{"compound": "NbMnIr2", "space_group": "P4/mmm", "method": "r²SCAN", "electric field gradient Vzz at Ir [×10²¹ V/m²]": 10.8, "EFG asymmetry parameter η at the Ir site": 0.05, "absolute value of eQV_zz/h at the iridium nucleus [MHz]": 212, "maximum iridium nuclear quadrupole resonance (NQR) frequency [MHz]": 106}
{"compound": "MoFePt2", "space_group": "I4/mmm", "method": "r²SCAN", "electric field gradient Vzz at Pt [×10²¹ V/m²]": -5.04, "EFG asymmetry parameter η at the Pt site": 0.00}
{"compound": "Sn2Pt2BaLi", "space_group": "P-3m1", "method": "r²SCAN", "electric field gradient Vzz at Pt [×10²¹ V/m²]": 11.1}
{"compound": "CuIrLaCa", "space_group": "Amm2", "method": "r²SCAN", "electric field gradient Vzz at Ir [×10²¹ V/m²]": -17.2, "EFG asymmetry parameter η at the Ir site": 0.92, "absolute value of eQV_zz/h at the iridium nucleus [MHz]": 340, "maximum iridium nuclear quadrupole resonance (NQR) frequency [MHz]": 193}
{"compound": "PtNi4Ti", "space_group": "P6/mmm", "method": "r²SCAN", "electric field gradient Vzz at Pt [×10²¹ V/m²]": 16.1, "EFG asymmetry parameter η at the Pt site": 0.00}
{"compound": "GaZnPt2Ca", "space_group": "I-4m2", "method": "r²SCAN", "electric field gradient Vzz at Pt [×10²¹ V/m²]": -21.0, "EFG asymmetry parameter η at the Pt site": 0.12}
{"compound": "IrSr3Ba", "space_group": "P21", "method": "r2SCAN+rVV10", "electric field gradient Vzz at Ba [×10²¹ V/m²]": 2.34, "EFG asymmetry parameter η at the Ba site": 0.63, "absolute value of eQV_zz/h at the barium nucleus [MHz]": 13.4, "maximum barium nuclear quadrupole resonance (NQR) frequency [MHz]": 7.11, "electric field gradient Vzz at Ir [×10²¹ V/m²]": 8.67, "EFG asymmetry parameter η at the Ir site": 0.67}
{"compound": "IrNiFeW", "space_group": "I-4m2", "method": "r²SCAN", "electric field gradient Vzz at Ir [×10²¹ V/m²]": -10.4, "EFG asymmetry parameter η at the Ir site": 0.00, "absolute value of eQV_zz/h at the iridium nucleus [MHz]": 206, "maximum iridium nuclear quadrupole resonance (NQR) frequency [MHz]": 103}
{"compound": "LaBa", "space_group": "P4/nmm", "method": "r²SCAN", "electric field gradient Vzz at Ba [×10²¹ V/m²]": -3.09, "absolute value of eQV_zz/h at the barium nucleus [MHz]": 17.6, "maximum barium nuclear quadrupole resonance (NQR) frequency [MHz]": 8.80, "electric field gradient Vzz at La [×10²¹ V/m²]": 5.83, "absolute value of eQV_zz/h at the lanthanum nucleus [MHz]": 29.0, "maximum lanthanum nuclear quadrupole resonance (NQR) frequency [MHz]": 6.22}
{"compound": "HgCu2K2Cl6", "space_group": "C2/m", "method": "r2SCAN+rVV10", "electric field gradient Vzz at Hg [×10²¹ V/m²]": 14.5, "EFG asymmetry parameter η at the Hg site": 0.25, "absolute value of eQV_zz/h at the mercury nucleus [MHz]": 136, "maximum mercury nuclear quadrupole resonance (NQR) frequency [MHz]": 68.6}
{"compound": "AuWTa2", "space_group": "Cmmm", "method": "r²SCAN", "electric field gradient Vzz at Au [×10²¹ V/m²]": 19.9, "EFG asymmetry parameter η at the Au site": 1, "absolute value of eQV_zz/h at the gold nucleus [MHz]": 263, "maximum gold nuclear quadrupole resonance (NQR) frequency [MHz]": 152}
{"compound": "Cu2IrBa", "space_group": "R-3m", "method": "r²SCAN", "electric field gradient Vzz at Ir [×10²¹ V/m²]": 18.5, "EFG asymmetry parameter η at the Ir site": 0.00}
{"compound": "KAgHg2Cl8", "space_group": "P-1", "method": "r2SCAN+rVV10", "electric field gradient Vzz at Ag [×10²¹ V/m²]": -11.9, "EFG asymmetry parameter η at the Ag site": 0.11}
{"compound": "TiFeNiPt", "space_group": "Pmmm", "method": "r²SCAN", "electric field gradient Vzz at Pt [×10²¹ V/m²]": 6.99, "EFG asymmetry parameter η at the Pt site": 0.85}
{"compound": "Pd2IrSc4", "space_group": "R-3m", "method": "r²SCAN", "electric field gradient Vzz at Ir [×10²¹ V/m²]": 2.10, "EFG asymmetry parameter η at the Ir site": 0.00, "absolute value of eQV_zz/h at the iridium nucleus [MHz]": 41.4, "maximum iridium nuclear quadrupole resonance (NQR) frequency [MHz]": 20.7}
{"compound": "Ga2AuRh4Mn", "space_group": "P4/mmm", "method": "r²SCAN", "electric field gradient Vzz at Au [×10²¹ V/m²]": -2.18, "EFG asymmetry parameter η at the Au site": 0.00, "absolute value of eQV_zz/h at the gold nucleus [MHz]": 28.9, "maximum gold nuclear quadrupole resonance (NQR) frequency [MHz]": 14.4}